First-principles data

Within r2SCAN+rVV10, an Al atom (in AlCl2; bonded to 2 Cl, and to 2 N and Ga of the surface) of reacted AlCl3 (split into AlCl2 (on Ga and N) and Cl (on Ga)) on clean GaN(10-10) slab (coverage 1.01 per nm²) (remark: other products may be lower) is found to have a min. Al-Cl bond distance of 2.14 Å, a longest Al–Cl bond length of 2.24 Å, a min. Al-N bond length (to surface) of 1.90 Å, a max. Al-N bond length (adsorbate-substrate) of 1.93 Å, an Al(adsorbate)-Ga(surface) bond distance of 2.50 Å and a height z (z = 0 at the top heavy atom of the adsorbate-free surface) of 1.3 Å.
An Al atom (in AlCl2; bonded to 2 Cl, and to 3 O of the surface) of the adsorbed product of the step O-H* + AlCl3 → O-AlCl2* + HCl on hydroxylated monoclinic HfO2(001) surface (7.6 bridging OH/nm²) (coverage 0.95 per nm²) was studied in r2SCAN+rVV10 (remark: the product may have lower forms), where its min. Al-Cl bond distance equals 2.14 Å, its longest Al–Cl bond length equals 2.30 Å, its min. Al-O bond length (to surface) equals 1.80 Å, its max. Al-O bond length (adsorbate-substrate) equals 1.94 Å and its height z (z = 0 at the top heavy atom of the adsorbate-free surface) equals 0.7 Å.
Within r2SCAN+rVV10, an Al atom (bonded to 3 Cl, and to O of the surface) of intact adsorbed AlCl3 on amorphous Si2N2O with 1.7 NH2, 3.4 OH and 3.4 NH per nm² (coverage 0.85 per nm²) (remark: one small patch, and a learned potential made the glass; the surface is metastable, as it has a lower form; a bond of the surface opens) is found to have a min. Al-Cl bond distance of 2.12 Å, a longest Al–Cl bond length of 2.18 Å, an Al(adsorbate)-O(surface) bond distance of 1.76 Å and a height z (z = 0 at the top heavy atom of the adsorbate-free surface) of 1.2 Å.